DFT results

TiO2–HfO2–Ta2O5–ZrO2 glass (71 mol% TiO2, 15.1 mol% HfO2, 7.5 mol% Ta2O5, 6.5 mol% ZrO2) was studied in r²SCAN with HSE06's shift (remark: a learned potential made the glass), where its calculated Tauc-plot optical bandgap equals 4.12 eV and its refractive index at 633 nm equals 2.328.
TiO2–Ta2O5–Al2O3–Nb2O5 glass (80.2 mol% TiO2, 8.4 mol% Ta2O5, 7.2 mol% Al2O3, 4.2 mol% Nb2O5) was studied in r²SCAN with HSE06's shift (remark: a learned potential made the glass), where its calculated Tauc-plot optical bandgap equals 4.05 eV and its refractive index at 633 nm equals 2.300.